LiAlO2 [R3m] was studied in PBE, where its computed Eg^dir equals 6.06 eV.

Within r2SCAN+rVV10, Tl5KS3 [P31m] is found to have a computed Eg^dir of 0.94 eV.

CrLi4F7 [F-43m] was studied in r2SCAN+U, where its computed Eg^dir equals 3.93 eV.

PbAgF7 [P-1] was studied in HSE06, where its computed Eg^dir equals 3.40 eV and its theoretical density equals 4.73 g/cc.

Be4ZnMgN4 [P-3m1] was studied in HSEsol, where its computed Eg^dir equals 5.80 eV, its theoretical density equals 4.05 g/cc and its energy above the convex hull of competing phases equals 38 meV/atom.

Within HSE06, BiF5 [P4bm] is found to have a computed Eg^dir of 3.02 eV.

Within HSE06, W2Te3S [R3m] is found to have a computed Eg^dir of 1.25 eV.

Bi2SnFr4Te [Cm] was studied in HSE06, where its computed Eg^dir equals 0.88 eV.